HSE06 on r2SCAN geometries gives an O atom (bonded to 4 Zn; 3.66 Å from the defect) at interstitial H (charge -1; as a hydroxyl; nearest metals Zn at 2.3 Å, Zn at 2.4 Å, Zn at 2.5 Å, Zn at 2.7 Å and Zn at 2.9 Å) in amorphous In-Zn oxide (In:Zn = 1:3) (remark: such values missed their lab check; a learned potential made the glass; it may ionize in a larger cell; metals trap two of the electrons, and in HSE06 such forms are almost never as stable as charge +1; includes a lasting rearrangement of the glass; the sign means little, as η is near 1) a NQCC C_Q for ¹⁷O of -3.30 MHz.